Within DFT-PBEsol, monoclinic AgBS2 (#4) is found to have a compression modulus of 45 GPa.
monoclinic Ba4SrN2S2 (#12) was studied in SevenNet-0+D3(BJ) (machine-learned potential), where its compression modulus equals 35 GPa.
Within DFT-PBEsol, tetragonal RbKCd2Cl4Br2 (#139) is found to have a compression modulus of 33 GPa.
hexagonal TiCu2 (#191) was studied in DFT (r2SCAN), where its compression modulus equals 148 GPa.
Within SevenNet-0 (machine-learned potential), CsLuScF7 (Amm2) is found to have a compression modulus of 71 GPa.
hexagonal LuCuGe (#186) was studied in hybrid DFT (HSE06), where its compression modulus equals 97 GPa.
trigonal CaPbWO6 (#149) was studied in DFT-PBEsol, where its compression modulus equals 91 GPa.
cubic ScLiZnAl (#216) was studied in PET-OMAD-S (machine-learned potential), where its compression modulus equals 68 GPa.